Q: What does r²SCAN+D3(BJ) give for a (0 0 1)-oriented surface of PtPd<sub>2</sub>Cu (Cmcm, #63) (5.7 Å film)?
A: The density of states within about 0.2 eV of the Fermi level is 1.443 states/eV per atom.

Q: What does HSE give for the Sb<sub>Sn</sub> defect in CZTSe (I-42m, #121) (1 in 4) (remark: doubtful: it includes the strain energy of another functional's geometry)?
A: The substitution energy is 1.40 eV.

Task: estimate the GGA-PBEsol result for a (0 0 1)-oriented surface of Mn<sub>2</sub>Co (I4<sub>1</sub>/amd, #141) (10.4 Å film) (remark: not the ground state; doubtful: the cells may be in different spin or electronic states, so their differences needn't come from the stated change).
Answer: density of states within about 0.2 eV of the Fermi level 1.238 states/eV per atom, spin polarisation near the Fermi level 1.58 % and largest spin moment on one atom 2.996 μB

Task: estimate the GGA-PBEsol result for the Vac<sub>Cr</sub><sup>×</sup> defect in CrMn<sub>2</sub>Al (P4/mmm, #123) (32-atom cell) (remark: doubtful).
Answer: mean outward shift of the defect site's first shell of neighbours -0.048 Å and largest shift of a host atom 0.048 Å

Task: estimate the TM result for the Zr<sub>Y</sub> defect in LaYOs<sub>4</sub> (F-43m, #216) (1 in 4).
Answer: density of states within about 0.4 eV of the Fermi level 1.059 states/eV per atom

Q: What does r²SCAN+D4+SOC give for a (11-20)-oriented surface of BaSrNCl (R3m, #160) (7.9 Å film)?
A: The surface energy is 0.63 J/m².

Q: What does BEEF-vdW give for MoNi<sub>6</sub>Zn (P4/mmm, #123)?
A: The computed band gap is 0.00 eV.

Q: What does r²SCAN+D3(BJ) give for La<sub>4</sub>AlInO (I4mm, #107)?
A: The volume is 29.3 Å³ per atom.

Task: estimate the HSE result for ζ′-Au<sub>5</sub>Sn (remark: doubtful: the k-mesh, or the interpolation on it, may be too coarse).
Answer: density of states within about 0.4 eV of the Fermi level 0.217 states/eV per atom

Q: What does PBEsol+D3(BJ) give for a (0 0 1)-oriented surface of bismuth dioxide (C2/c, #15) (9.3 Å film) (remark: doubtful: it includes the strain energy of another functional's geometry)?
A: The surface energy is 1.45 J/m².

Task: estimate the r²SCAN result for BaMnGa2Ge (P2/m).
Answer: lattice constant a 4.636 Å, lattice constant b 4.739 Å and lattice constant c 4.737 Å

Task: estimate the HSE result for the Vac<sub>Co</sub><sup>×</sup> defect (11-fold site) in CaCo<sub>6</sub>Sb<sub>4</sub> (P-6m2, #187) (33-atom cell, from the pure elements) (remark: doubtful: it includes the strain energy of another functional's geometry).
Answer: formation energy 0.43 eV

Q: What does HSE12s give for a (10-10) film of Mg6MnGa2 (about 14 Å thick (on the ordered crystal's own axes), with Sn for the outermost Ga) (remark: doubtful)?
A: The work function is 3.97 eV.

Task: estimate the GGA-PBEsol result for neutral vanadium on the Nb site in Ge2 Nb1 Sb2 V1 (P4mm) (supercell of 24 atoms).
Answer: density of states within about 0.4 eV of the Fermi level 0.363 states/eV per atom

Task: estimate the r²SCAN+SOC result for Ta2CuAl5 (P4/mmm).
Answer: density of states within about 0.4 eV of the Fermi level 0.484 states/eV per atom

Task: estimate the LDA result for ordered Sc<sub>0.4</sub>In<sub>0.4</sub>Al<sub>0.2</sub>N (R-3m, #166).
Answer: computed widest gap near the Fermi level 1.259 eV and computed gap between filled and empty levels 1.259 eV

Q: What does HISS give for a (11-20)-oriented surface of ordered Sr<sub>0.5</sub>Ca<sub>0.5</sub>CuP (P-3m1, #164) (4.0 Å film)?
A: The computed band gap is 1.76 eV.

Q: What does GW (G₀W₀@r²SCAN) give for S substituting for Cl in ZnN4H8Cl2 (C2/m) (1 in 6)?
A: The computed widest gap near the Fermi level is 3.446 eV and the computed gap between filled and empty levels is 2.735 eV.

Task: estimate the optPBE-vdW result for a (0 0 1)-oriented surface of beta-LiSn (17.1 Å film) (remark: doubtful: it includes the strain energy of another functional's geometry).
Answer: surface energy 0.65 J/m²

Q: What does r²SCAN+D3(BJ) give for the O<sub>i</sub><sup>×</sup> defect in KCdN<sub>3</sub>O<sub>6</sub> (R3, #146) (33-atom cell, from the pure elements)?
A: The formation energy is -0.22 eV.

Task: estimate the HSE result for a (1 1 0)-oriented surface of Y<sub>4</sub>RuPt<sub>3</sub> (P4/mmm, #123) (4.8 Å film).
Answer: work function 2.93 eV

Task: estimate the HSE result for Mg4HfAg5 (P4/mmm) (remark: doubtful: it includes the strain energy of another functional's geometry).
Answer: formation energy -0.15 eV per atom

Q: What does rSCAN give for ordered Mg<sub>0.2</sub>Cd<sub>0.4</sub>Hg<sub>0.4</sub>Se (I-4m2, #119)?
A: The mean electron effective mass is 0.06 electron masses.

Q: What does HSE give for a (1 1 0)-oriented surface of Co<sub>2</sub>Ni<sub>3</sub>Al<sub>2</sub> (C2/m, #12) (9.8 Å film) (remark: doubtful: the run may have ended in a false, metastable or unconverged electronic or spin state)?
A: The density of states within about 0.2 eV of the Fermi level is 0.215 states/eV per atom, the spin polarisation near the Fermi level is 22.13 % and the largest spin moment on one atom is 2.078 μB.

Q: What does OFR2 give for Co<sub>2</sub>Al (Cmmm, #65)?
A: The density of states within about 0.2 eV of the Fermi level is 0.670 states/eV per atom, the spin polarisation near the Fermi level is -23.90 % and the largest spin moment on one atom is 1.900 μB.

Q: What does r²SCAN+rVV10 give for the Ge<sub>Ga</sub> defect (6-fold site) in Ni<sub>6</sub>Ga<sub>8</sub>Al (R-3, #148) (1 in 16)?
A: The substitution energy is 0.44 eV.

Q: What does SevenNet-l3i5 (machine-learned potential) give for BaPbAl<sub>4</sub>O<sub>8</sub> (Pm, #6)?
A: The transverse speed of sound in a polycrystal is 2.887 km/s and the elastic Debye temperature is 386.7 K.

Q: What does mBEEF give for a (1 0 0)-oriented surface of Rh<sub>2</sub>Pt (I4/mmm, #139) (4.1 Å film)?
A: The work function is 4.74 eV.

Task: estimate the r²SCAN result for a (0 1 0)-oriented surface of CsZnAs (C2/m, #12) (8.3 Å film).
Answer: electron affinity 1.42 eV

Task: estimate the GGA-PBEsol result for a (10-11)-oriented surface of Co<sub>4</sub>Pd (R-3m, #166) (6.6 Å film).
Answer: net magnetic moment 1.50 μB per atom

Q: What does rVV10 give for the Bi<sub>S</sub> defect (site 1 of 5) in TiSn<sub>3</sub>S<sub>5</sub>Se<sub>3</sub> (Pm, #6) (20% Bi)?
A: The computed gap between filled and empty levels is 0.000 eV.

Q: What does r²SCAN+rVV10 give for the (001) surface of Co4CuSe8 (F-43m) (9.8 Å film)?
A: The computed band gap is 0.00 eV.